Relaxed structures from a DFT study of CH3O adsorbed on Ru(0001) precovered with 11.8 F per nm²

They can include metastable forms and reference structures, such as a clean host or a free molecule. Learned potentials proposed many of the starting structures, and made any amorphous part.

A slab (CF12H3ORu64), relaxed in rev-vdW-DF2 with the first 32 atoms held:
81
Lattice="10.8425 0 0 -5.4212 9.3898 0 0 0 22.5" pbc="T T F"
Ru 0 1.565 6
Ru 2.711 1.565 6
Ru 5.421 1.565 6
Ru 8.132 1.565 6
Ru -1.355 3.912 6
Ru 1.355 3.912 6
Ru 4.066 3.912 6
Ru 6.777 3.912 6
Ru -2.711 6.26 6
Ru 0 6.26 6
Ru 2.711 6.26 6
Ru 5.421 6.26 6
Ru -4.066 8.607 6
Ru -1.355 8.607 6
Ru 1.355 8.607 6
Ru 4.066 8.607 6
Ru 1.355 0.783 8.138
Ru 4.066 0.783 8.138
Ru 6.777 0.783 8.138
Ru 9.487 0.783 8.138
Ru 0 3.13 8.138
Ru 2.711 3.13 8.138
Ru 5.421 3.13 8.138
Ru 8.132 3.13 8.138
Ru -1.355 5.477 8.138
Ru 1.355 5.477 8.138
Ru 4.066 5.477 8.138
Ru 6.777 5.477 8.138
Ru -2.711 7.825 8.138
Ru 0 7.825 8.138
Ru 2.711 7.825 8.138
Ru 5.421 7.825 8.138
Ru -0.001 1.563 10.267
Ru 2.7 1.568 10.262
Ru 5.435 1.57 10.263
Ru 8.124 1.567 10.268
Ru -1.355 3.915 10.314
Ru 1.352 3.914 10.26
Ru 4.058 3.912 10.319
Ru 6.774 3.903 10.259
Ru -2.706 6.269 10.266
Ru -0.003 6.263 10.266
Ru 2.719 6.255 10.264
Ru 5.413 6.267 10.265
Ru -4.069 8.615 10.311
Ru -1.357 8.6 10.262
Ru 1.361 8.604 10.269
Ru 4.077 8.605 10.268
Ru 6.746 0.735 12.32
Ru 4.042 0.809 12.299
Ru 9.462 0.783 12.323
Ru 0.074 3.087 12.337
Ru 2.623 3.101 12.325
Ru 5.511 3.089 12.349
Ru 8.04 3.087 12.331
Ru 1.351 5.492 12.321
Ru 6.801 5.452 12.299
Ru -1.365 5.579 12.341
Ru 2.717 7.825 12.307
Ru 0.02 7.881 12.304
Ru 1.336 0.893 12.354
Ru 4.102 5.563 12.367
Ru 5.337 7.745 12.388
Ru -2.603 7.762 12.372
O -4.057 8.624 13.585
F -1.306 3.876 13.747
F 4.031 3.86 13.759
F 1.273 2.329 13.99
F 6.773 2.534 13.987
F -1.621 6.923 14.03
F 0.48 9.066 13.978
F 4.74 6.661 14.055
F 9.538 0.877 14.235
F 3.723 1.027 14.191
F 6.97 5.342 14.201
F 1.303 5.378 14.221
F 2.625 7.884 14.192
C -4.069 8.613 15.063
H -4.015 7.56 15.366
H -5.011 9.085 15.367
H -3.19 9.186 15.382

A slab (CF12H3ORu64), relaxed in rev-vdW-DF2 with the first 32 atoms held:
81
Lattice="10.8425 0 0 -5.4212 9.3898 0 0 0 22.5" pbc="T T F"
Ru 0 1.565 6
Ru 2.711 1.565 6
Ru 5.421 1.565 6
Ru 8.132 1.565 6
Ru -1.355 3.912 6
Ru 1.355 3.912 6
Ru 4.066 3.912 6
Ru 6.777 3.912 6
Ru -2.711 6.26 6
Ru 0 6.26 6
Ru 2.711 6.26 6
Ru 5.421 6.26 6
Ru -4.066 8.607 6
Ru -1.355 8.607 6
Ru 1.355 8.607 6
Ru 4.066 8.607 6
Ru 1.355 0.783 8.138
Ru 4.066 0.783 8.138
Ru 6.777 0.783 8.138
Ru 9.487 0.783 8.138
Ru 0 3.13 8.138
Ru 2.711 3.13 8.138
Ru 5.421 3.13 8.138
Ru 8.132 3.13 8.138
Ru -1.355 5.477 8.138
Ru 1.355 5.477 8.138
Ru 4.066 5.477 8.138
Ru 6.777 5.477 8.138
Ru -2.711 7.825 8.138
Ru 0 7.825 8.138
Ru 2.711 7.825 8.138
Ru 5.421 7.825 8.138
Ru -0.002 1.575 10.265
Ru 2.73 1.572 10.267
Ru 5.431 1.566 10.281
Ru 8.137 1.569 10.273
Ru -1.346 3.904 10.261
Ru 1.378 3.916 10.305
Ru 4.074 3.916 10.279
Ru 6.79 3.92 10.284
Ru -2.708 6.274 10.265
Ru 0.006 6.264 10.263
Ru 2.711 6.263 10.289
Ru 5.427 6.263 10.273
Ru -4.056 8.607 10.263
Ru -1.34 8.62 10.296
Ru 1.356 8.611 10.294
Ru 4.063 8.605 10.301
Ru 1.375 0.805 12.299
Ru 9.533 0.78 12.341
Ru -0.042 3.115 12.319
Ru 5.452 3.146 12.278
Ru 8.167 3.116 12.312
Ru -1.404 5.445 12.298
Ru 1.294 5.523 12.346
Ru 6.777 5.504 12.304
Ru -2.794 7.785 12.346
Ru 2.703 7.828 12.345
Ru 5.461 7.87 12.342
Ru 6.835 0.783 12.38
Ru 4.07 0.894 12.368
Ru 2.798 3.079 12.367
Ru 4.096 5.515 12.379
Ru 0.068 7.721 12.382
O -1.343 8.614 13.602
F 1.443 3.886 13.819
F 6.802 2.347 13.921
F -1.257 2.418 13.945
F 5.451 4.753 13.923
F 3.863 2.188 14.027
F 3.404 6.518 14.009
F 0.759 6.697 14.048
F -3.923 7.166 13.998
F 4.645 8.937 13.975
F 1.91 9.116 14.046
F 1.492 0.868 14.207
F -1.583 5.367 14.213
C -1.331 8.587 15.075
H -1.411 7.534 15.37
H -0.377 9.027 15.393
H -2.195 9.178 15.402

A slab (CF12H3ORu64), relaxed in rev-vdW-DF2 with the first 32 atoms held:
81
Lattice="10.8425 0 0 -5.4212 9.3898 0 0 0 22.5" pbc="T T F"
Ru 0 1.565 6
Ru 2.711 1.565 6
Ru 5.421 1.565 6
Ru 8.132 1.565 6
Ru -1.355 3.912 6
Ru 1.355 3.912 6
Ru 4.066 3.912 6
Ru 6.777 3.912 6
Ru -2.711 6.26 6
Ru 0 6.26 6
Ru 2.711 6.26 6
Ru 5.421 6.26 6
Ru -4.066 8.607 6
Ru -1.355 8.607 6
Ru 1.355 8.607 6
Ru 4.066 8.607 6
Ru 1.355 0.783 8.138
Ru 4.066 0.783 8.138
Ru 6.777 0.783 8.138
Ru 9.487 0.783 8.138
Ru 0 3.13 8.138
Ru 2.711 3.13 8.138
Ru 5.421 3.13 8.138
Ru 8.132 3.13 8.138
Ru -1.355 5.477 8.138
Ru 1.355 5.477 8.138
Ru 4.066 5.477 8.138
Ru 6.777 5.477 8.138
Ru -2.711 7.825 8.138
Ru 0 7.825 8.138
Ru 2.711 7.825 8.138
Ru 5.421 7.825 8.138
Ru -0.004 1.551 10.264
Ru 2.702 1.566 10.286
Ru 5.422 1.57 10.261
Ru 8.11 1.577 10.315
Ru -1.367 3.925 10.266
Ru 1.356 3.921 10.266
Ru 4.064 3.914 10.306
Ru 6.772 3.909 10.261
Ru -2.712 6.273 10.281
Ru -0.014 6.268 10.292
Ru 2.704 6.255 10.267
Ru 5.416 6.267 10.286
Ru -4.083 8.617 10.277
Ru -1.367 8.602 10.281
Ru 1.339 8.611 10.266
Ru 4.076 8.618 10.264
Ru 6.728 0.725 12.349
Ru 4.088 0.819 12.28
Ru 9.524 0.761 12.329
Ru -0.013 3.128 12.297
Ru 2.655 3.122 12.336
Ru 8.158 3.201 12.349
Ru 6.756 5.44 12.28
Ru 4.045 5.53 12.336
Ru -2.738 7.841 12.335
Ru 2.706 7.838 12.297
Ru 1.342 0.811 12.351
Ru 5.399 3.143 12.438
Ru -1.469 5.421 12.369
Ru 1.443 5.427 12.354
Ru 5.39 7.822 12.35
Ru -0.008 7.951 12.369
O -0.015 6.268 13.574
F 8.104 1.582 13.822
F 10.784 0.035 13.924
F 2.149 1.763 13.991
F 4.683 2.055 14.007
F 5.982 4.307 14.007
F -2.292 4.559 14.04
F 2.596 4.762 13.993
F 4.969 6.648 13.991
F 0.327 9.095 14.04
F -0.066 3.156 14.206
F 2.656 7.87 14.206
F -2.704 7.82 14.256
C -0.005 6.263 15.052
H -0.001 5.209 15.355
H -0.914 6.785 15.372
H 0.907 6.792 15.354

A slab (CF12H3ORu64), relaxed in rev-vdW-DF2 with the first 32 atoms held:
81
Lattice="10.8425 0 0 -5.4212 9.3898 0 0 0 22.5" pbc="T T F"
Ru 0 1.565 6
Ru 2.711 1.565 6
Ru 5.421 1.565 6
Ru 8.132 1.565 6
Ru -1.355 3.912 6
Ru 1.355 3.912 6
Ru 4.066 3.912 6
Ru 6.777 3.912 6
Ru -2.711 6.26 6
Ru 0 6.26 6
Ru 2.711 6.26 6
Ru 5.421 6.26 6
Ru -4.066 8.607 6
Ru -1.355 8.607 6
Ru 1.355 8.607 6
Ru 4.066 8.607 6
Ru 1.355 0.783 8.138
Ru 4.066 0.783 8.138
Ru 6.777 0.783 8.138
Ru 9.487 0.783 8.138
Ru 0 3.13 8.138
Ru 2.711 3.13 8.138
Ru 5.421 3.13 8.138
Ru 8.132 3.13 8.138
Ru -1.355 5.477 8.138
Ru 1.355 5.477 8.138
Ru 4.066 5.477 8.138
Ru 6.777 5.477 8.138
Ru -2.711 7.825 8.138
Ru 0 7.825 8.138
Ru 2.711 7.825 8.138
Ru 5.421 7.825 8.138
Ru 0.007 1.565 10.265
Ru 2.705 1.567 10.272
Ru 5.424 1.569 10.278
Ru 8.132 1.57 10.279
Ru -1.35 3.912 10.289
Ru 1.358 3.913 10.292
Ru 4.063 3.914 10.289
Ru 6.779 3.909 10.264
Ru -2.715 6.263 10.279
Ru -0.004 6.257 10.29
Ru 2.714 6.256 10.289
Ru 5.424 6.263 10.282
Ru -4.065 8.616 10.275
Ru -1.362 8.61 10.288
Ru 1.357 8.615 10.282
Ru 4.073 8.608 10.289
Ru 1.351 0.812 12.306
Ru 6.775 0.793 12.325
Ru 9.466 0.8 12.347
Ru 5.434 3.136 12.33
Ru 8.122 3.138 12.328
Ru -1.371 5.498 12.345
Ru 1.354 5.475 12.322
Ru 4.071 5.49 12.341
Ru 6.774 5.45 12.326
Ru -0.001 7.845 12.305
Ru 2.71 7.839 12.307
Ru 4.104 0.792 12.351
Ru -0.005 3.101 12.351
Ru 2.724 3.125 12.353
Ru -2.637 7.759 12.386
Ru 5.358 7.769 12.376
O -4.06 8.568 13.676
F 8.212 0.14 13.945
F -0.122 4.568 13.917
F 2.836 4.566 13.934
F 1.356 7.048 13.908
F 5.321 0.126 13.96
F -0.197 1.685 13.973
F 2.871 1.67 13.95
F -1.661 6.967 14.032
F 4.361 6.978 14.02
F 5.35 3.08 14.22
F 8.196 3.093 14.218
F 6.773 5.536 14.227
C -4.057 8.53 15.142
H -4.066 7.476 15.441
H -3.146 9.044 15.473
H -4.958 9.06 15.474

A slab (CF12H3ORu64), relaxed in rev-vdW-DF2 with the first 32 atoms held:
81
Lattice="10.8425 0 0 -5.4212 9.3898 0 0 0 22.5" pbc="T T F"
Ru 0 1.565 6
Ru 2.711 1.565 6
Ru 5.421 1.565 6
Ru 8.132 1.565 6
Ru -1.355 3.912 6
Ru 1.355 3.912 6
Ru 4.066 3.912 6
Ru 6.777 3.912 6
Ru -2.711 6.26 6
Ru 0 6.26 6
Ru 2.711 6.26 6
Ru 5.421 6.26 6
Ru -4.066 8.607 6
Ru -1.355 8.607 6
Ru 1.355 8.607 6
Ru 4.066 8.607 6
Ru 1.355 0.783 8.138
Ru 4.066 0.783 8.138
Ru 6.777 0.783 8.138
Ru 9.487 0.783 8.138
Ru 0 3.13 8.138
Ru 2.711 3.13 8.138
Ru 5.421 3.13 8.138
Ru 8.132 3.13 8.138
Ru -1.355 5.477 8.138
Ru 1.355 5.477 8.138
Ru 4.066 5.477 8.138
Ru 6.777 5.477 8.138
Ru -2.711 7.825 8.138
Ru 0 7.825 8.138
Ru 2.711 7.825 8.138
Ru 5.421 7.825 8.138
Ru -0.006 1.569 10.289
Ru 2.715 1.57 10.277
Ru 5.429 1.565 10.275
Ru 8.136 1.563 10.276
Ru -1.351 3.91 10.276
Ru 1.361 3.92 10.292
Ru 4.069 3.912 10.268
Ru 6.774 3.914 10.27
Ru -2.707 6.253 10.276
Ru 0.009 6.256 10.274
Ru 2.709 6.261 10.27
Ru 5.423 6.258 10.268
Ru -4.069 8.601 10.278
Ru -1.343 8.6 10.287
Ru 1.363 8.601 10.274
Ru 4.063 8.598 10.293
Ru 1.385 0.767 12.308
Ru 4.068 0.777 12.31
Ru 6.772 0.775 12.332
Ru 2.737 3.127 12.333
Ru 5.367 3.106 12.318
Ru 8.189 3.096 12.347
Ru -1.351 5.485 12.332
Ru 1.354 5.479 12.348
Ru 4.065 5.478 12.326
Ru 6.77 5.537 12.319
Ru -2.704 7.827 12.309
Ru 0.003 7.823 12.343
Ru 2.708 7.824 12.348
Ru 5.437 7.804 12.334
Ru 9.488 0.801 12.378
Ru -0.015 3.121 12.376
O 9.43 2.379 13.833
F 6.824 3.886 13.812
F 4.173 2.454 13.946
F 1.369 2.586 13.941
F 6.735 6.897 13.946
F -2.635 9.346 13.918
F 5.211 9.254 13.943
F 6.772 0.943 14.231
F -1.498 5.401 14.231
F 1.344 5.357 14.231
F 4.2 5.4 14.214
F -0.127 7.898 14.224
F 2.806 7.892 14.231
C 9.38 2.409 15.284
H -0.561 1.901 15.65
H 8.469 1.877 15.591
H -1.478 3.463 15.589
